DFT results

[ωB97M-V//ωB97X-D3(BJ)] gas-phase dipolar dissociation e⁻ + Ir(CO)(N₂) → Ir(CO)⁻ + N₂⁺ + e⁻ (remark: not checked against measurements; unsure, as CCSD(T) disagrees; includes a large, rough spin-orbit shift): Eth (thermochemical, 0 K) = 16.13 eV
[CCSD(T)//ωB97X-D3(BJ)] the gas-phase dissociative ionization e⁻ + SnHI → SnI⁺ + H + 2 e⁻ (remark: not checked against measurements): Eth (thermochemical, 0 K) = 9.45 eV
[PBE0-D3(BJ)//ωB97X-D3(BJ)] reaction TeO₂Cl₂(g) + e⁻ → TeOCl₂(g) + O⁻(g) (remark: not checked against measurements): Eth (thermochemical, 0 K) = 0.53 eV
[ωB97M-V//ωB97X-D3(BJ)] gas-phase dissociative ionization e⁻ + Ag(Me-amd) → Ag⁺ + Me-amd + 2 e⁻, Me-amd: N,N'-dimethylacetamidinato (remark: not checked against measurements): Eth (thermochemical, 0 K) = 9.28 eV